## CaYAsS (R3m)
r2SCAN meta-GGA results
nearest neighbours (Y–As): 2.83 Å
nearest neighbours (Y–S): 2.88 Å
nearest neighbours (Ca–S): 2.93 Å